First-principles data

## an adlayer of atomic B on Rh(100), 1.16 nm² cell
RPBE//rev-vdW-DF2 results
E_f per adsorbate at 0.9 nm⁻² (average, referenced to BH3(g) and H2(g)): -2.02 eV
E_f per adsorbate at 2.6 nm⁻² (average, referenced to BH3(g) and H2(g)): -2.00 eV
E_f per adsorbate at 5.2 nm⁻² (average, referenced to BH3(g) and H2(g)): -1.88 eV
E_f per adsorbate at 7.7 nm⁻² (average, referenced to BH3(g) and H2(g)): -1.76 eV

## rutile titania, platinum-on-titanium substitution, total spin moment of 1 μB in the +1 charge state and 0 μB in the 0 charge state
HISS results
remark: depends on the cell's size
mass-weighted displacement ΔQ between charge states +1 and 0: 2.61 amu^½ Å
max. atomic displacement, +1/0: 0.21 Å